* iridarsenite (iridium diarsenide) (P21/c, #14): r2SCAN+rVV10 computed least direct gap 1.21 eV